indium gallium zinc oxide (R3m), Li_In, ordered model, charge -2, no free-carrier scattering, 1e20 defects/cm³ | HSE06 (partly with r2SCAN force constants) + T-matrix and Boltzmann transport (remark: the same calculation in r2SCAN missed its lab check on dopants that give free carriers; the defect's scattering is probably a little low; the real, disordered material conducts heat much less well; rough, as an atom is too loosely held to be harmonic) | mean phonon-defect scattering rate τ⁻¹ at 0.5 THz from the force-constant perturbation VK alone: 0.062 ns⁻¹ | mean phonon-defect scattering rate τ⁻¹ at 1 THz from the force-constant perturbation VK alone: 55 ns⁻¹
beta-gallium(III) oxide, As_i, charge +5, no free-carrier scattering, 1e20 defects/cm³ | r2SCAN + T-matrix and Boltzmann transport (remark: this method missed its lab check on dopants that give free carriers; the defect's scattering is probably a little low; the longest shear waves are probably too slow) | mean phonon-defect scattering rate τ⁻¹ at 1 THz from the force-constant perturbation VK alone: 2.2 ns⁻¹
zinc-blende InAs (F-43m), Mn on In's site, charge -1, 5 unpaired electrons, no free-carrier scattering, 1e20 defects/cm³ | PBEsol (partly with r2SCAN force constants) + T-matrix and Boltzmann transport (remark: the same calculation in r2SCAN missed its lab check on dopants that give free carriers; the defect's scattering is probably a little low; leaves out scattering by the defect's spin or reorientation; the change in the bonds probably reaches beyond the atoms calculated; the host's gap nearly or wholly closes in this functional) | mean phonon-defect scattering rate τ⁻¹ at 0.5 THz from the force-constant perturbation VK alone: 0.078 ns⁻¹ | mean phonon-defect scattering rate τ⁻¹ at 1 THz from the force-constant perturbation VK alone: 3.2 ns⁻¹ | mean phonon-defect scattering rate τ⁻¹ at 1.5 THz from the force-constant perturbation VK alone: 31 ns⁻¹ | mean phonon-defect scattering rate τ⁻¹ at 2 THz from the force-constant perturbation VK alone: 21 ns⁻¹
zincite (zinc oxide), B_i, charge +3, no free-carrier scattering, 1e20 defects/cm³ | HSE06 (partly with r2SCAN force constants) + T-matrix and Boltzmann transport (remark: the same calculation in r2SCAN missed its lab check on dopants that give free carriers; the defect's scattering is probably a little low; the longest shear waves are probably too slow; rough, as an atom is too loosely held to be harmonic) | mean phonon-defect scattering rate τ⁻¹ at 0.5 THz from the force-constant perturbation VK alone: 0.47 ns⁻¹ | mean phonon-defect scattering rate τ⁻¹ at 1 THz from the force-constant perturbation VK alone: 170 ns⁻¹
c-In2O3, Er on In's site, C2-symmetric In site, charge +2, no free-carrier scattering, 1e20 defects/cm³ | HSE06 (partly with r2SCAN force constants) + T-matrix and Boltzmann transport (remark: the same calculation in r2SCAN missed its lab check on dopants that give free carriers; the defect's scattering is probably a little low) | mean phonon-defect scattering rate τ⁻¹ at 0.5 THz from the force-constant perturbation VK alone: 0.054 ns⁻¹ | mean phonon-defect scattering rate τ⁻¹ at 1 THz from the force-constant perturbation VK alone: 0.82 ns⁻¹ | mean phonon-defect scattering rate τ⁻¹ at 1.5 THz from the force-constant perturbation VK alone: 4.1 ns⁻¹ | mean phonon-defect scattering rate τ⁻¹ at 2 THz from the force-constant perturbation VK alone: 14 ns⁻¹ | mean phonon-defect scattering rate τ⁻¹ at 3 THz from the force-constant perturbation VK alone: 75 ns⁻¹ | mean phonon-defect scattering rate τ⁻¹ at 4 THz from the force-constant perturbation VK alone: 78 ns⁻¹
zincblende zinc telluride, Ge_Zn, neutral, 1e20 defects/cm³ | HSE06 (partly with r2SCAN force constants) + T-matrix and Boltzmann transport (remark: the same calculation in r2SCAN missed its lab check; from a small supercell, whose images affect the defect strongly) | mean phonon-defect scattering rate τ⁻¹ at 0.5 THz from the force-constant perturbation VK alone: 1.7 ns⁻¹ | mean phonon-defect scattering rate τ⁻¹ at 1 THz from the force-constant perturbation VK alone: 200 ns⁻¹ | mean phonon-defect scattering rate τ⁻¹ at 1.5 THz from the force-constant perturbation VK alone: 61 ns⁻¹ | mean phonon-defect scattering rate τ⁻¹ at 2 THz from the force-constant perturbation VK alone: 36 ns⁻¹
3C-SiC (F-43m), I on C's site, charge +1, no free-carrier scattering, 1e20 defects/cm³ | r2SCAN + T-matrix and Boltzmann transport (remark: this method missed its lab check on dopants that give free carriers; the defect's scattering is probably a little low) | mean phonon-defect scattering rate τ⁻¹ at 2 THz from the force-constant perturbation VK alone: 0.14 ns⁻¹ | mean phonon-defect scattering rate τ⁻¹ at 3 THz from the force-constant perturbation VK alone: 0.98 ns⁻¹ | mean phonon-defect scattering rate τ⁻¹ at 4 THz from the force-constant perturbation VK alone: 8.0 ns⁻¹ | mean phonon-defect scattering rate τ⁻¹ at 6 THz from the force-constant perturbation VK alone: 110 ns⁻¹ | mean phonon-defect scattering rate τ⁻¹ at 8 THz from the force-constant perturbation VK alone: 93 ns⁻¹ | mean phonon-defect scattering rate τ⁻¹ at 12 THz from the force-constant perturbation VK alone: 110 ns⁻¹
wurtzite gallium nitride (P63mc), Au_Ga, charge -2, no free-carrier scattering, 1e20 defects/cm³ | PBEsol (partly with r2SCAN force constants) + T-matrix and Boltzmann transport (remark: the same calculation in r2SCAN missed its lab check on dopants that give free carriers; the defect's scattering is probably a little low; from a small supercell, whose images affect the defect strongly; rough, as an atom is too loosely held to be harmonic) | mean phonon-defect scattering rate τ⁻¹ at 1 THz from the force-constant perturbation VK alone: 0.23 ns⁻¹ | mean phonon-defect scattering rate τ⁻¹ at 1.5 THz from the force-constant perturbation VK alone: 3.6 ns⁻¹ | mean phonon-defect scattering rate τ⁻¹ at 2 THz from the force-constant perturbation VK alone: 24 ns⁻¹ | mean phonon-defect scattering rate τ⁻¹ at 3 THz from the force-constant perturbation VK alone: 75 ns⁻¹ | mean phonon-defect scattering rate τ⁻¹ at 4 THz from the force-constant perturbation VK alone: 98 ns⁻¹ | mean phonon-defect scattering rate τ⁻¹ at 6 THz from the force-constant perturbation VK alone: 82 ns⁻¹
baddeleyite (zirconium dioxide), Ga_Zr, charge -1, no free-carrier scattering, 1e20 defects/cm³ | HSE06 (partly with r2SCAN force constants) + T-matrix and Boltzmann transport (remark: the same calculation in r2SCAN missed its lab check on dopants that give free carriers; the defect's scattering is probably a little low; the host's anharmonic force constants fit less well than usual) | mean phonon-defect scattering rate τ⁻¹ at 1.5 THz from the force-constant perturbation VK alone: 2.5 ns⁻¹ | mean phonon-defect scattering rate τ⁻¹ at 2 THz from the force-constant perturbation VK alone: 12 ns⁻¹ | mean phonon-defect scattering rate τ⁻¹ at 4 THz from the force-constant perturbation VK alone: 98 ns⁻¹
α-Al2O3 (R-3c), interstitial Mn, charge +3, 2 unpaired electrons, no free-carrier scattering, 1e20 defects/cm³ | r2SCAN + T-matrix and Boltzmann transport (remark: this method missed its lab check on dopants that give free carriers; the defect's scattering is probably a little low; leaves out scattering by the defect's spin or reorientation) | mean phonon-defect scattering rate τ⁻¹ at 2 THz from the force-constant perturbation VK alone: 2.1 ns⁻¹ | mean phonon-defect scattering rate τ⁻¹ at 3 THz from the force-constant perturbation VK alone: 11 ns⁻¹ | mean phonon-defect scattering rate τ⁻¹ at 4 THz from the force-constant perturbation VK alone: 36 ns⁻¹ | mean phonon-defect scattering rate τ⁻¹ at 6 THz from the force-constant perturbation VK alone: 210 ns⁻¹ | mean phonon-defect scattering rate τ⁻¹ at 8 THz from the force-constant perturbation VK alone: 230 ns⁻¹ | mean phonon-defect scattering rate τ⁻¹ at 12 THz from the force-constant perturbation VK alone: 240 ns⁻¹